gas-phase reaction GaCl2(NHiPr) → GaCl2 + NHiPr / ωB97M-V//PBE0-D3(BJ) (remark: not checked against measurements) / ΔH_diss(298 K) of the bond 336.4 kJ/mol / ΔG_rxn at 298 K and 1 bar 280 kJ/mol / ΔG_rxn at 500 K and 1 bar 239 kJ/mol / ΔG_rxn at 700 K and 1 bar 198 kJ/mol
reaction [SiO₂(OH)₂]²⁻ + C₂H₆O₂ ⇌ [SiO₂(C₂H₅O₂)(OH)]²⁻ + H₂O in aqueous solution, ligand, in any protonation state: ethylene glycol / DLPNO-CCSD(T)/CBS//B3LYP-D4 plus ωB97M-V/SMD solvation with no outer waters (remark: not checked against measurements, and ωB97M-V/SMD's mean absolute error on binding constants is 8.1 log units) / common logarithm of the reaction equilibrium constant at 25 °C 1.4
GaN (gallium nitride), interstitial molybdenum, μ_tot(q = +2) = 2 μB, μ_tot(q = +1) = 1 μB / HISS (remark: such values missed their lab check) / reorganization energy in charge state +2, from the optimized geometry of charge state +1 0.73 eV / Huang–Rhys factor for lattice relaxation after the charge-state change +1 → +2, evaluated in charge state +2 38 / effective harmonic phonon energy of the q = +2 potential energy curve in the +2/+1 configuration coordinate diagram 16 meV / reorganization energy in charge state +1, from the optimized geometry of charge state +2 0.72 eV / Huang–Rhys factor for lattice relaxation after the charge-state change +2 → +1, evaluated in charge state +1 36 / effective harmonic phonon energy of the q = +1 potential energy curve in the +2/+1 configuration coordinate diagram 17 meV
the reaction AlH3F* + RuF4* → RuHF4* + AlH2F* on Ru(0001) / RPBE//rev-vdW-DF2 (remark: this method puts whole depositions too far uphill) / reaction energy for separately adsorbed reactants and products 0.25 eV
perovskite SrTiO₃:Ca (4 Ca_Sr per 8 f.u.), one quasi-random cell, (110) film at -2% biaxial strain, space group Pm / DD-PBE0 on r²SCAN+rVV10 geometries (remark: not checked against measurements; for one orientation of the dopants) / theoretical E_gap 3.69 eV
V_O + H near the interface of a-HfO₂ on a-InGa₃Zn₂O₈, 0.1 Å deep in a-HfO₂, measured from interface 2 / HSE06 hybrid DFT (remark: one site in one model; shallow levels aren't counted; the passivant doesn't stay bonded at the defect; a nearby site is lower; a lower state of another sort isn't counted) / Fermi-level-independent charge state in the band gap of amorphous InGa₃Zn₂O₈ 3 e
oxygen vacancy near the a-HfO₂/a-Al₂O₃ interface, a-Al₂O₃ side, 4.2 Å from interface 2, site with 3 Al nearest neighbors / TASK (remark: one site in one model; shallow levels aren't counted; a nearby site is lower; a lower state of another sort isn't counted; a lower structure may be missing) / thermodynamically stable charge state with EF at the valence band maximum of amorphous HfO₂ 2 e / stable defect charge for the Fermi level at the bottom of the conduction band of amorphous HfO₂ 0.00 e
wet-etch reaction in which aqueous HF₂⁻ cleaves the P-O bond of PO(OH)₂-OPO(OH)₂ (a molecular model of phosphosilicate glass), 3 additional explicit water molecules, 1 M etchant, associative mechanism / LC-ωPBE-D3(BJ)/SMD//B3LYP-D4 (remark: this method missed its lab check; in ωB97M-V/SMD it lies below a neighboring minimum, so is no barrier from that side) / ΔG‡(TS2, H transfer) measured from the separated reactants at 25 °C 9.0 kJ/mol